First-principles data

Task: estimate the GGA-PBEsol result for Ti2V2Si3Ge (Pmm2) (-3% [001] uniaxial strain).
Answer: longest distance from Ti to its first shell of neighbours 2.895 Å and mean transverse strain 1.188 %

Task: estimate the GGA-PBEsol result for TiVSi4 (Amm2) (+2.4% biaxial strain parallel to (001)).
Answer: longest distance from Ti to its first shell of neighbours 2.767 Å and strain normal to the (001) plane -1.709 %

Task: estimate the GGA-PBEsol result for Al2TiO5 (Cmc2_1).
Answer: longest distance from Ti to its first shell of neighbours 2.148 Å

Q: What does GGA-PBEsol give for TiSiO4 (C2) (+2% biaxial strain parallel to (010))?
A: The longest distance from Ti to its first shell of neighbours is 1.823 Å and the strain normal to the (010) plane is 0.728 %.

Task: estimate the GGA-PBE result for TiSi (Cmmm) (+1.5% biaxial strain parallel to (001)).
Answer: longest distance from Ti to its first shell of neighbours 2.851 Å and strain normal to the (001) plane -1.204 %

Q: What does GGA-PBE give for C54 TiSi2 (Fddd) (-1% [001] uniaxial strain)?
A: The longest distance from Ti to its first shell of neighbours is 2.783 Å and the mean transverse strain is 0.149 %.

Q: What does GGA-PBEsol give for γ-TiCu (+0.75% biaxial strain parallel to (001)) (remark: doubtful)?
A: The longest distance from Ti to its first shell of neighbours is 3.105 Å.

Q: What does GGA-PBE give for ZrTi2N3 (Immm) (-2% uniaxial strain along [010])?
A: The longest distance from Ti to its first shell of neighbours is 2.229 Å and the mean transverse strain is 0.474 %.